First-principles data

Calculations on Ge on In's site with added H near the interface of amorphous HfO2 on amorphous In2O3 (3.1 Å into the amorphous In2O3 from interface 1) with r2SCAN (remark: one site in one model; includes a wider rearrangement of the stack; its depth differs with its charge; not checked against measurements) yield a binding energy (positive if bound) relative to interstitial H 4.9 Å into the amorphous In2O3 (Fermi level at the VBM of amorphous In2O3) of -0.29 eV and a binding energy (positive if bound) relative to interstitial H 4.9 Å into the amorphous In2O3 (Fermi level at mid-gap of amorphous In2O3) of -0.29 eV.